{"compound": "Ti2AuO", "space_group": "Cmcm", "method": "r2SCAN", "plasma frequency [eV]": 2.93, "square root of the mean-square Fermi velocity [×10⁵ m/s]": 2.65, "ρλ [×10⁻¹⁶ Ω m²]": 17.0, "minimum plasma frequency [eV]": 1.68, "maximum plasma energy ħω_p [eV]": 3.55, "electrical resistivity times electron mean free path (ρ·λ) for transport along the best axis [×10⁻¹⁶ Ω m²]": 12.2}